{"formula": "clean Ru(0001)", "case": "(cyclopentadienyl)tris(dimethylamido)hafnium adsorbed on a full inhibitor layer of ethanethiol (bound by EtSH → C2H5S* + ½ H2; 6.3 per nm²), in-plane cell area 1.57 nm²", "xc": "r²SCAN+rVV10", "shortest intermolecular H···H contact (molecule to inhibitor) [angstrom]": 2.18, "height of the precursor Hf atom above the topmost heavy atom of the undisturbed layer [angstrom]": 3.8, "net Bader charge of the adsorbed molecule [e]": 0.01}